[r2SCAN+rVV10] a regular In-O bond near the interface of amorphous HfO2 on amorphous InGaZn4O7, 0.7 Å into the amorphous InGaZn4O7 from interface 2, total charge 0, reaction: among the atoms of In-O + HF, a step that breaks Ga-F, Zn-O, Zn-O, Zn-O, O-Hf, Hf-O, Hf-O and O-H and forms Zn-F, Zn-O, Zn-O, O-Hf, O-Hf, Hf-O, Hf-O and O-H (remark: one path at one site in one model; an end point may not be fully relaxed; may include a change elsewhere in the stack; not checked against measurements): energy of the final state relative to the initial state = 0.18 eV
[RPBE] Bi-doped Cu(111) with 0.25 ML Bi substituted in the surface layer (remark: the added element's arrangement is assumed): WF = 3.81 eV
[RPBE on rescaled r2SCAN geometries] vanadium disilicide [P6₂22, no. 180] (remark: not checked against measurements): ballistic conductance per cross-sectional area of the bulk crystal for [10-10] transport at room temperature = 0.410 ×10¹⁵ S/m²
[TASK on r2SCAN geometries] cadmium(II) selenide [P6₃mc, no. 186], (11-20) PSF, translation 1/2[1-101], fault repeat distance of 31 Å (remark: not checked against measurements; a shift away from the gap comes only from the repetition): computed band gap reduction = 0.047 eV, valence band edge shift with respect to the perfect crystal = 0.073 eV, conduction band offset relative to the perfect crystal (positive upward) = 0.026 eV
[r²SCAN] amorphous indium zinc oxide with an atomic In:Zn ratio of 1:2, In atom (bonded to 6 O; 3.81 Å from the defect) at an O vacancy holding one H (charge +1; as H on metal; the missing O was bonded to 4 In; nearest metals In at 1.9 Å, In at 2.2 Å, In at 2.5 Å, Zn at 2.9 Å and In at 2.9 Å) (remark: such values missed their lab check, which had only other elements; a learned potential made the glass): QCC C_Q for In-115 = 317 MHz, EFG tensor asymmetry = 0.59
[HSE06] boron nitride [F-43m, no. 216], W at an interstitial site (Wᵢ), lowest-energy structure on the migration pathway (remark: a rival form or path lies close; not checked against measurements): algebraically smallest eigenvalue of Pij, the elastic dipole tensor, in the +2 charge state with EF at the valence-band edge (positive if the crystal expands) = 26.6 eV, second-largest principal value of the elastic dipole tensor Pij at q = +2 with the Fermi level at the valence band edge (positive sign for expansion) = 43.7 eV, P1 in the +2 charge state for EF = Ev (elastic dipole principal values ordered P1 ≥ P2 ≥ P3, positive for dilatation of the crystal) = 120.0 eV
[ωB97M-V//ωB97X-D3(BJ)] gas-phase dissociation YH(vinyl)2 → YH(vinyl) + C2H3 (remark: not checked against measurements): energy required to break the bond at T = 0 K = 3.63 eV
[r2SCAN + SOC] LiMg₂Ga [Fm-3m, no. 225], r2SCAN lattice parameters and atomic positions: G/A (ballistic) across (001) = 0.308 ×10¹⁵ S/m², G/A (ballistic) across (110) = 0.311 ×10¹⁵ S/m², G/A (ballistic) across (111) = 0.310 ×10¹⁵ S/m²
[PBEsol] polar Pca2₁ phase of ZrO₂ with 6.25 cat.% Lu and compensating vacancies on 1.56% of O sites, (001) film, 0% biaxial strain, Zr₃₀Lu₂O₆₃ SQS cell, single domain, axis 1 = long axis, axis 3 ∥ P (fluorite reference) (remark: not checked against measurements): stiffness matrix element C44 = 76 GPa, stiffness matrix element C55 = 75 GPa, stiffness matrix element C66 = 108 GPa
[rev-vdW-DF2] S-for-Se substitution in a freestanding 1T-phase ZrSe₂ monolayer (remark: a lower bound, as the guest's own compounds aren't counted; not checked against measurements): E_form (neutral, Zr-rich, α-S reservoir) = -2.36 eV, E_form (neutral, Se-rich, α-S reservoir) = -0.42 eV
[r2SCAN+rVV10] isolated Al atom on substrate-free 1T-SnS₂ single layer with a cross-layer S vacancy pair on nearest-neighbour top and bottom sites (remark: this method missed its lab check): maximum binding energy over all sites, relative to the free atom (positive = bound) = 3.67 eV, ETS − E_free atom for penetration through the sheet = -1.92 eV, energy relative to bulk Al at its deepest site = 0.06 eV, saddle-point energy for Al permeation through the sheet, relative to bulk Al = 1.81 eV, ΔE at the most stable site, relative to an adatom on the defect-free sheet = -0.05 eV, ETS for penetration vs. adatom on the pristine sheet = 1.70 eV
[r2SCAN+rVV10] HF adsorbed on bare Si(111), with adatoms and rest atoms (2×2), coverage 0.65 per nm², intact (remark: at best metastable, as a reacted form is lower in r2SCAN+rVV10): Bader charge on the adsorbate (net, positive for electron loss) = -0.11 e, adsorption-induced vacuum level shift = 0.29 eV